Formula  Space group  Case  Method  Electronic DOS in a window of about ±0.2 eV centered on the Fermi energy [states/eV per atom]  Energy relative to the unstrained structure [meV/atom]  Mean biaxial stress (tension positive) [GPa]
Cu7PtAu  #44  +2.4% isotropic strain within the (100) plane  DFT-r2SCAN  0.324  9.913  5.499